Simulation summary

Formula & Space group & System & Method & Remark & Surface formation energy [J/m^2] \\
\hline
LaNb2Al4 & I4/mmm & (100) surface, 7.0 Å film & hybrid DFT (HSE06) & doubtful: it includes the strain energy of another functional's geometry & 1.68 \\
(11-20)-oriented Al4CoRhRu2 surface & R3m & 4.2 Å thick & DFT-LDA & doubtful: it includes the strain energy of another functional's geometry & 2.66 \\
(110)-oriented InLa8Mg2 surface & C2/m & 10.4 Å thick & hybrid DFT (HSE06) & doubtful: it includes the strain energy of another functional's geometry & 0.87 \\
BaCoGe & P4/nmm & (101) surface, 14.8 Å film & DFT (PBEsol) & - & 0.78 \\
(100)-oriented NiPS surface & Pca2_1 & 10.9 Å thick & hybrid DFT (HSE06) & doubtful: it includes the strain energy of another functional's geometry & 0.26 \\
(001)-oriented Cu2Ge3Sr3 surface & Cmcm & 7.9 Å thick & hybrid DFT (HSE06) & doubtful: it includes the strain energy of another functional's geometry & 1.03 \\
(001)-oriented Co6IrNi5 surface & Immm & 15.7 Å thick & DFT (PBEsol) & - & 2.85 \\
(11-20)-oriented HfNTi surface & P3m1 & 6.2 Å thick & DFT (PBEsol) & - & 2.47 \\
(010)-oriented GaPRb surface & C2/m & 7.9 Å thick & rMS-RPBEl & doubtful: it includes the strain energy of another functional's geometry & 0.22 \\
(010)-oriented C3FeLa3 surface & Cmcm & 10.6 Å thick & HSE03 & doubtful: it includes the strain energy of another functional's geometry & 0.77 \\
(11-20)-oriented MgPbSe2 surface & R3m & 12.0 Å thick & DFT (PBEsol) & - & 0.45 \\
(110)-oriented Al4IrNiRu4 surface & P4mm & 4.1 Å thick & DFT (PBEsol) & - & 2.54 \\